According to PBEsol, the neutral Te_Se defect (site 1 of 2) in Zn₆S₂Se₃Te in P4̄m2 (24 atoms per supercell, pure elements as reference) has an E_form of 0.7 eV.

At the LDA level, a neutral La vacancy (next to 8 Cu and 4 Ge) in La2Cu3Ge in Fmmm (36-atom cell, from the pure elements) (remark: doubtful: it includes the strain energy of another functional's geometry) shows an E_form of 4.0 eV.

At the r²SCAN+SOC level, the neutral Pd_Bi defect in Pd₆CuBi in P4/mmm (32 atoms per supercell, pure elements as reference) (remark: doubtful: it includes the strain energy of another functional's geometry) shows an E_form of 0.6 eV.

At the PBEsol level, the neutral Teᵢ defect in CdHgZn₂Te₄ in Amm2 (32 atoms per supercell, pure elements as reference) shows an E_form of 2.0 eV.